Simulation summary

DSH predicts that Li2 Na1 Rh3 S6 (R-3) (+1.6% [0001] uniaxial strain) has a theoretical bandgap of 2.43 eV. hybrid DFT (HSE06) gives Co1 Fe1 Ga1 Zr1 (F-43m) (remark: doubtful: it includes the strain energy of another functional's geometry) a formation enthalpy of -0.12 eV atom⁻¹. DFT-PBEsol gives I4 In1 O12 Rb1 (C2) (+0.5% (001) biaxial strain) (remark: doubtful) a directional harmonic mean hole mass ⟨1/mh*⟩⁻¹ of 2.374 m₀. DFT (LDA) predicts that CH3N3O2Se (P-1) has an average volume per atom of 10.8 Å^3/atom. DFT (LDA) gives Al4 Ni2 Pt1 Ti1 (R3m) a N(E) within ~0.2 eV of EF of 0.650 states/eV per atom. r2SCAN+SOC predicts that Cu1 Ge2 La1 Zn1 (I-4m2) has an average volume per atom of 18.8 Å^3/atom. RPA@r2SCAN gives Ca1 Pt3 Zr2 (P4/mmm) a formation enthalpy of -0.97 eV atom⁻¹. DFT (LDA) gives Al3 Ir2 Pt1 (P4/mmm) a bulk modulus B0 of 239 GPa. MS1 gives Ag12In3Bi (Im-3m) (-2.4% uniaxial strain along [001]) a theoretical bandgap of 0.00 eV. DFT (r2SCAN) gives Pb3MgS4 (P4/mmm) a theoretical bandgap of 0.67 eV. DFT (r2SCAN) gives Ga1 Li2 Se4 Tl1 (I-42m) (shear strain of +4.5% between the [001] and [110] directions) a theoretical smallest direct gap of 0.980 eV. LAK gives As1 Ge1 Nb1 (P4/nmm) a N(E) within ~0.2 eV of EF of 0.280 states/eV per atom.